La3ScAs4 in P2/m by a learned potential, on a structure that the potential relaxed and DFT didn't → equilibrium volume V_0 from ML force field relaxation only (no DFT relaxation) 28.48 Å^3/atom, energy of formation ΔE_f from a machine-learned interatomic potential at the geometry optimized with that potential rather than DFT -1.518 eV per atom, MLIP energy above competing phases (MLIP-relaxed structure, no DFT relaxation) 183 meV/atom
LiBC in Cmcm by a learned potential, on a structure that the potential relaxed and DFT didn't → equilibrium volume V_0 from ML force field relaxation only (no DFT relaxation) 7.65 Å^3/atom, energy of formation ΔE_f from a machine-learned interatomic potential at the geometry optimized with that potential rather than DFT -0.363 eV per atom, MLIP energy above competing phases (MLIP-relaxed structure, no DFT relaxation) 106 meV/atom
HfOH in P4/mmm by a learned potential, on a structure that the potential relaxed and DFT didn't → equilibrium volume V_0 from ML force field relaxation only (no DFT relaxation) 9.77 Å^3/atom, energy of formation ΔE_f from a machine-learned interatomic potential at the geometry optimized with that potential rather than DFT -2.131 eV per atom, MLIP energy above competing phases (MLIP-relaxed structure, no DFT relaxation) 87 meV/atom
Mn3PdP4 in P21/m by a learned potential, on a structure that the potential relaxed and DFT didn't → equilibrium volume V_0 from ML force field relaxation only (no DFT relaxation) 12.63 Å^3/atom, energy of formation ΔE_f from a machine-learned interatomic potential at the geometry optimized with that potential rather than DFT -0.510 eV per atom, MLIP energy above competing phases (MLIP-relaxed structure, no DFT relaxation) 47 meV/atom